DFT results

With LDA, we obtain for the (100) surface plane of Zr4NiGe (space group I422) (9.7 Å slab) (remark: doubtful: it includes the strain energy of another functional's geometry) an E_surf of 2.28 J/m².
With r2SCAN, we obtain for the (11-20) surface of BaVAsO6 (space group P312) (5.0 Å film) an E_surf of 0.22 J/m².
Calculations on the (110) surface plane of TiTaMoRh (space group F-43m) (4.4 Å slab) with HSEsol+SOC (remark: doubtful: it includes the strain energy of another functional's geometry) yield an E_surf of 2.85 J/m².
Calculations on the (100) surface of ZrFeNiSi2 (space group I-4m2) (5.6 Å film) with HSE06 (remark: doubtful: it includes the strain energy of another functional's geometry) yield an E_surf of 2.04 J/m².
Calculations on the (100) surface plane of ScPd4Au3 (space group I4/mmm) (10.2 Å slab) with HISS (remark: doubtful: it includes the strain energy of another functional's geometry) yield an E_surf of 1.35 J/m².
Calculations on the (100) surface of TiIn3 (space group I4/mmm) (6.2 Å film) with HSE06 (remark: doubtful: it includes the strain energy of another functional's geometry) yield an E_surf of 1.09 J/m².
With HISS, we obtain for the (11-20) surface plane of Ba6Pd2Zn (space group P-31m) (15.7 Å slab) (remark: doubtful: it includes the strain energy of another functional's geometry) an E_surf of 0.44 J/m².
Calculations on the (101) surface plane of NbPd2Al3 (space group P4/mmm) (5.6 Å slab) with LDA (remark: doubtful: it includes the strain energy of another functional's geometry) yield an E_surf of 2.12 J/m².
Calculations on the (101) surface of IrNiSn4 (space group P4/mmm) (14.5 Å film) with HSE06 (remark: doubtful: it includes the strain energy of another functional's geometry) yield an E_surf of 0.77 J/m².
Calculations on the (110) surface plane of CdGeN2 (space group I-42d) (6.9 Å slab) with r2SCAN yield an E_surf of 1.65 J/m².
Calculations on the (11-20) surface of Ni3C (space group P6322) (11.3 Å film) with GAM (remark: doubtful: it includes the strain energy of another functional's geometry) yield an E_surf of 1.99 J/m².
Calculations on the (101) surface plane of MoCuAl4 (space group P4/mmm) (13.5 Å slab) with PET-OMAD-S (machine-learned potential) (remark: doubtful: the cells may differ in a second way, such as a distortion that only some of them made, so their differences needn't come from the stated change) yield an E_surf of 0.81 J/m².
Calculations on the (110) surface plane of Ti2CoGa (space group P4/mmm) (7.8 Å slab) with AM05 (remark: doubtful: it includes the strain energy of another functional's geometry) yield an E_surf of 1.95 J/m².
Calculations on the (11-20) surface plane of NbPtGe (space group P-6m2) (6.5 Å slab) with PBEsol yield an E_surf of 1.81 J/m².
With PBEsol, we obtain for the (110) surface plane of ordered Hf0.75Zr0.25Fe (space group P4/mmm) (11.0 Å slab) an E_surf of 2.45 J/m².
With BEEF-vdW, we obtain for the (100) surface plane of Cs2RhF4Cl2 (space group I4/mmm) (13.8 Å slab) (remark: doubtful: it includes the strain energy of another functional's geometry) an E_surf of 0.20 J/m².
With r2SCAN, we obtain for the (001) surface plane of CoAsTe (space group P213) (14.8 Å slab) an E_surf of 0.86 J/m².
With r2SCAN+SOC, we obtain for the (11-20) surface plane of Be2Zn3Se5 (space group R3m) (7.7 Å slab) (remark: doubtful: it includes the strain energy of another functional's geometry) an E_surf of 0.39 J/m².
Calculations on the (101) surface plane of ScZr4In5 (space group P4/mmm) (9.3 Å slab) with vdW-DF3-opt2 (remark: doubtful: it includes the strain energy of another functional's geometry) yield an E_surf of 1.60 J/m².
Calculations on the (010) surface plane of ordered Cd0.25Zn0.75Te (space group Cm) (10.9 Å slab) with bond-order (force field) yield an E_surf of 0.68 J/m².
With WC, we obtain for the (110) surface plane of Cu4As (space group I4/m) (8.2 Å slab) (remark: doubtful: it includes the strain energy of another functional's geometry) an E_surf of 0.35 J/m².
Calculations on the (110) surface plane of ordered PbS0.8Se0.2 (space group I4/m) (13.3 Å slab) with AM05 (remark: doubtful: it includes the strain energy of another functional's geometry) yield an E_surf of 0.35 J/m².
With HSE03, we obtain for the (100) surface plane of InBi3Te4 (space group I4/mmm) (16.0 Å slab) (remark: doubtful: it includes the strain energy of another functional's geometry) an E_surf of 0.17 J/m².
With r2SCAN, we obtain for the (100) surface plane of Y2AuSi2 (space group P4/mbm) (6.8 Å slab) an E_surf of 1.28 J/m².
Calculations on the (110) surface plane of MoP (space group I41md) (7.9 Å slab) with r2SCAN+SOC yield an E_surf of 2.03 J/m².
Calculations on the (100) surface plane of Li2BaAs2 (space group I4/mmm) (6.7 Å slab) with PBEsol yield an E_surf of 0.95 J/m².
With MACE-MPA-0 (machine-learned potential), we obtain for the (100) surface plane of WTiSi2 (space group Pmn21) (7.9 Å slab) an E_surf of 1.72 J/m².
With PBEsol, we obtain for the (100) surface of InMnF3 (space group Ama2) (8.1 Å film) (remark: not the ground state) an E_surf of 0.21 J/m².
With HISS, we obtain for the (010) surface plane of ZrSb (space group Cmcm) (10.4 Å slab) (remark: doubtful: it includes the strain energy of another functional's geometry) an E_surf of 1.01 J/m².
Calculations on the (010) surface plane of W2Mo13 (space group P-1) (12.8 Å slab) with MACE-MPA-0 (machine-learned potential) (remark: doubtful: a label or description may not fit the structure that was computed) yield an E_surf of 3.08 J/m².
With r2SCAN, we obtain for the (010) surface of Ca6Pd5Ag (space group Cmmm) (14.9 Å film) an E_surf of 0.78 J/m².
With PBEsol, we obtain for the (100) surface of MnCo (space group Pmma) (9.7 Å film) an E_surf of 3.29 J/m².